[r2SCAN on r2SCAN+rVV10 geometries] bare (111) face of Cu2O, C atom (in C2H5; bonded to 2 H and C, and to O of the surface) of reacted ZnEt2 (split into C2H5Zn (on Cu and O) and C2H5O (with O from the slab, with no bond to the surface)), areal coverage of 0.81 per square nanometer (remark: another termination may be more stable; the surface is metastable, as it has a lower form; includes a rearrangement of the slab; other products may be lower; less sure, as electrons probably drifted into a level that the hole pulls down): Bader charge of C (with the core hole, counting its charge) = -0.59 e, adsorbate's gain of Bader electrons with the core hole (which overstates the charge transfer) = 0.60
[G0W0@ωB97X-D3(BJ)//ωB97X-D3(BJ)] gaseous SrBr, name: strontium monobromide (remark: not checked against measurements): binding energy of occupied level 1 (counted from the highest, with levels of like energy grouped) = 5.8 eV, binding energy of occupied level 2 (counted from the highest, with levels of like energy grouped) = 9.7 eV, binding energy of occupied level 3 (counted from the highest, with levels of like energy grouped) = 10.3 eV, binding energy of occupied level 4 (counted from the highest, with levels of like energy grouped) = 22.2 eV
[r2SCAN+rVV10] a 5-atom Pd cluster on bare Si(100), with buckled dimers (p(2×2)), unreacted with the surface (remark: this method missed its lab check; an atom lies within the surface; rests on an intact structure that is metastable against reacting with the surface; the flat form isn't level): energy of the heaped or upright form less the flat-lying form = 0.26 eV
[r2SCAN+rVV10] bare β-Si3N4(0001), reaction Ti(NMe2)4 → Ti(NMe2)3* + NMe2* (dissociative adsorption), periodic cell with a 1.50 nm² cross section (remark: not checked against measurements): adsorption energy before reaction (negative if bound) = -5.94 eV, reaction energy (from the separated reactants to the product, at the best site found) = -5.84 eV